α-Al2O3 [R-3c], Ir on Al's site, charge -1, spin 1/2, about C1 symmetry by r²SCAN on HSE06 geometries -> total aluminum spin population 0.00 electrons, total iridium spin population 0.71 electrons, total oxygen spin population 0.28 electrons
wurtzite AlN, Li at the Al position complexed with a H interstitial, +1 charge state, spin-1, near-Cs symmetry by PBEsol on HSE06 geometries (remark: the ground state is unsure) -> total aluminum spin population 0.04 electrons, total hydrogen spin population 0.01 electrons, total lithium spin population 0.07 electrons, total nitrogen spin population 1.89 electrons